Computed values

Within HSE06, AlIn4P2Sb3 in C2 (+1.8% [001]/[010] shear strain) is found to have a calculated smallest direct gap of 0.896 eV and a directionally averaged hole effective mass (harmonic mean) of 0.134 m0.

Within DD-PBE0, Ba3SiS4O in R3m (under 2 GPa pressure) is found to have a calculated smallest direct gap of 4.454 eV.